HSE06 run on rutile SnO2, substitutional Co on the Sn site, charge +1, spin 1, about C2v symmetry, nucleus: Sn with 6 O at 2.05 to 2.11 Å, 3.7 Å from the atom with the most spin, mean of 4 alike (remark: the ground state is unsure; the isotropic part lacks core polarization) finished: isotropic ¹¹⁹Sn hyperfine coupling a = -9.84 MHz, axial ¹¹⁹Sn hyperfine coupling b (A∥ = a + 2b) = -0.23 MHz
r²SCAN run on non-crystalline Ga-Zn oxide of metal composition Ga:Zn = 1:1, Zn atom (bonded to 4 O; 3.54 Å from the defect) at an O vacancy holding two H (charge 0; as two H on metals; the missing O was bonded to 2 Ga and 1 Zn; nearest metals Ga at 1.7 Å, Ga at 2.0 Å, Zn at 2.4 Å, Zn at 3.0 Å and Zn at 3.3 Å) (remark: not checked against measurements; a learned potential made the glass; with the core hole its sign may differ) finished: initial-state Zn 1s binding-energy shift (relative to its element's mean in the defect-free film) = 0.41 eV, initial-state Zn 1s binding-energy shift (relative to the same atom without the defect) = 0.02 eV
r²SCAN run on (111)-oriented aluminum with 4.8 × 10¹⁴ hydrogen atoms/cm² added to its bare surface, recoil ejection of AlH from the surface, AlH kicked collectively along the outward normal, 3 Al–Al + 2 Al–H bonds to the surface, Al depth 1.49 Å below the top atom, cell area 0.83 nm², 0 K finished: mean Bader charge of the H bonded to it (before the kick) = -0.85 e
PBEsol run on NiAl (space group Pm-3m), adsorbed atomic F on the (110) surface, unreconstructed, with the step along [1-11], on the vicinal (5 4 -1) surface with terraces 10.5 Å wide, one F per 9.9 Å of step, with F at the step, bonded to 1 Al of the step's edge finished: height above the unrelaxed step edge = 1.23 Å, offset from the unrelaxed step edge towards the lower terrace (the lower of its 2 distinct values) = 0.59 Å, offset from the unrelaxed step edge towards the lower terrace (the higher of its 2 distinct values) = 0.62 Å, shortest F-Al distance = 1.73 Å